Computed values

Calculations on a surface W atom (bonded to 10 W, and to Si of the adsorbate; level with the adsorbate-free surface's top heavy atom) beside reacted SiF4 (split into F3Si (on W) and F (on W)) on adsorbate-free W(110) (areal coverage of 0.88 per square nanometer) with r2SCAN on r2SCAN+rVV10 geometries (remark: other products may be lower) yield a Bader charge of W (ground state) of 0.01 e and a Bader charge of W (with the core hole, counting its charge) of -0.64 e.